rhombohedral CSi₃ in #160; GGA-PBE; V/N: 14.9 Å³/atom
monoclinic Zn₄ZrSrSb₄ in #10, (001) biaxial strain, ε_∥ = +3%, ε_⊥ = 0; GGA-PBEsol; mean distance to the closest neighbouring atom: 2.795 Å; smallest first-neighbour distance of antimony: 2.679 Å; maximum first-shell bond length around antimony: 3.226 Å
InAl3P2As2 in Pmm2, +3% biaxial strain in the (010) plane; GGA-PBEsol; lowest q = 0 optical phonon frequency ν_opt (minus sign if imaginary): 63.10 cm⁻¹
MoHfS₄, atomically thin sheet; GGA-PBE; calculated energy gap: 0.00 eV
half-Heusler SnPtZr; DFT-LDA; electron band mass: 0.85 mₑ
TiHfS₂Se₂, atomically thin sheet, biaxial strain ε_∥ = +1.5%; GGA-PBE; electron affinity χ: 5.40 eV
rhombohedral YRbS₂ in #166, (112̄0)-plane biaxial strain: +1%; GGA-PBEsol (remark: without LO-TO splitting); highest phonon wavenumber at q = 0 (without LO–TO splitting): 269 cm⁻¹
orthorhombic ordered SnS₀.₅Se₀.₅ in #31, (010)-plane biaxial strain: +2%; rev-vdW-DF2; V/N: 26.9 Å³/atom
monoclinic ordered PtGe₀.₅Si₀.₅ in #11, (010)-plane biaxial strain: +1.5%; MS2; DOS near E_F (about ±0.2 eV): 0.254 states/eV per atom
CuAu-ordered Ga₀.₅In₀.₅P in #115, (001)-plane biaxial strain: +2.4%; HSE06@PBE; calculated lowest direct bandgap: 1.568 eV; vs observed: unstrained Ga0.5In0.5P (alloy, F-43m): band gap = 1.9 eV (298 K, direct, random alloy (disordered Ga/In))
BN in P-6m2; DFT-LDA; G_VRH: 101.3 GPa; modulus of elasticity (Hill average): 247.9 GPa; C11: 943.1 GPa; C12: 230.4 GPa; C13: 0.70 GPa; vs observed: BN (cubic (c-BN), F-43m): shear modulus = 405 GPa; BN (α, P63/mmc): Young's modulus = 33.73 GPa (ceramic, 298 K, hot-pressed, perpendicular to pressing direction)
1T-HfS₂ in #164, (0001)-plane biaxial strain: +1.5%; PBE+D3(BJ); energy relative to the unstrained structure: 4.799 meV per atom; mean in-plane stress (negative in compression): 2.425 GPa